At the r2SCAN level, a Zn atom (neighbours O at 1.91, 1.99 and 2.05 Å; H at 1.69 Å; nearest metal Ga at 2.89 Å; 1.69 Å from the defect) at an O vacancy holding one H (charge -1; as H on metal; the missing O was bonded to 1 Ga and 3 Zn; nearest metals Ga at 1.6 Å, Zn at 1.7 Å, Zn at 2.1 Å, Zn at 2.2 Å and Zn at 3.0 Å) in amorphous GaZnO_x (Ga/Zn = 1/5) (remark: such values missed their lab check; a learned potential made the glass; it may ionize in a larger cell; metals trap two of the electrons, and in HSE06 such forms are almost never as stable as charge +1) shows a quadrupole coupling C_Q of ⁶⁷Zn of -16.5 MHz and a field-gradient asymmetry η of 0.81.